Computed values

Crystal	Space group	Method	Result
TiCrPt6	P63/mmc	DFT (r2SCAN)	computed band gap 0.00 eV
CuCoF3	Pmma	r2SCAN+U	energy of formation -1.81 eV per atom